DFT results

Compound & Symmetry & Method & Result \\
\hline
rhombohedral AuCo$_2$Sc$_4$ & R-3m, rhombohedral & r2SCAN meta-GGA & Sc 3d projected DOS at the Fermi level (states/eV per Sc atom) 0.45; Co 3d projected DOS at the Fermi level (states/eV per Co atom) 0.22; Au 5d projected DOS at the Fermi level (states/eV per Au atom) 0.029 \\
tetragonal AgTeSe$_2$ & P4/mmm, tetragonal & r²SCAN+rVV10 & Ag 4d projected DOS at the Fermi level (states/eV per Ag atom) 0.21; Te 5s projected DOS at the Fermi level (states/eV per Te atom) 0.036; Te 5p projected DOS at the Fermi level (states/eV per Te atom) 0.51; Se 4p projected DOS at the Fermi level (states/eV per Se atom) 0.51 \\